First-principles data

crystal  space group  theory  remark  enthalpy of formation [eV/atom]
monoclinic Bi$_2$In$_4$SeTe$_8$  Cm  PBE+D3(BJ)  -  -0.25
Pt3IrAl4  R3  DFT (PBE)  doubtful: it includes the strain energy of another functional's geometry  -0.95
rhombohedral Cs$_2$Mn$_3$TiF$_{12}$  R$\bar{3}$m  PBE+U  -  -3.25
trigonal Hg$_4$S$_3$Te  P3m1  DFT (PBEsol)  doubtful  -0.13
IrRhNiAl3  P3m1  DFT (PBEsol)  -  -0.87
tetragonal InGaN$_2$  I$\bar{4}$2d  DFT (PBEsol)  -  -0.30
orthorhombic Pb$_2$ScNbO$_6$  Pmm2  rev-vdW-DF2  -  -2.50
tetragonal NaAlGa  P4/nmm  SevenNet-l3i5 (machine-learned potential)  -  -0.13
rhombohedral InGa$_3$AlSb$_5$  R3m  DFT (PBE)  -  -0.14
Ag2ZnPbS4  I-42m  PW91  doubtful: it includes the strain energy of another functional's geometry  -0.28
trigonal ZrWC  P3m1  PET-OMat-S (machine-learned potential)  -  -0.39
HfTa2C3  P-3m1  DFT (PBE)  -  -0.80
tetragonal AgIn$_3$As$_2$Se$_2$  P$\bar{4}$m2  PET-OMAD-S (machine-learned potential)  -  -0.28
half-Heusler TaFeSb  -  DFT (PBE)  -  -0.28
V$_2$CP MAX phase  -  r2SCAN meta-GGA  -  -0.81
rhombohedral Ga$_8$P$_7$As  R3  r2SCAN+D3(BJ)  doubtful: it includes the strain energy of another functional's geometry  -0.33